Computed values

Formula; Case; Functional; Remark; Result
Zn interstitial near the interface of noncrystalline SiO2 on noncrystalline InGaZnO4 (model 2); 3.9 Å into the amorphous SiO2 from interface 2, bonded to 3 O at charge +2, unbonded at charge 0; TASK; "one site in one model; one charge is only metastable; not converged with the cell's size; its depth differs with its charge; the same calculation in HSE06 missed its lab check"; "ε(+2/+1) − E_VBM, a-InGaZnO4 2.82 eV; ε(+2/0) − E_VBM, a-InGaZnO4 3.00 eV"
Mg on Al's site near the interface of amorphous Al2O3 on amorphous InGaZnO4; 0.5 Å into the amorphous Al2O3 from interface 2, at a site bonded to 4 O; HISS; "one site in one model; a metastable level in HSE06; involves a charge at which the stack's own anions bond to each other; not converged with the cell's size; the same calculation in HSE06 missed its lab check"; ε(+1/0) − E_VBM, a-InGaZnO4 1.81 eV
Ga vacancy with added H near the interface of amorphous HfO2 on amorphous InGaZnO4; 1.0 Å into the amorphous InGaZnO4 from interface 1; r²SCAN; "one site in one model; a metastable level in HSE06; the glass itself may hold the carrier; the defect moves or rebonds away from this site; includes a wider rearrangement of the stack; the same calculation in HSE06 missed its lab check"; ε(-1/-2) − E_VBM, a-InGaZnO4 0.68 eV